monoclinic Co₂AsP₃ (P2₁) by r²SCAN => static k value 31.0
monoclinic Lu₂MoO₆ (C2/c) by r²SCAN => static k value 18.0
orthorhombic TlHgBr₃ (Pnma) by r²SCAN+rVV10 => static k value 20.7
tetragonal CuAlP₄ (P4₁) by r²SCAN => static k value 11.3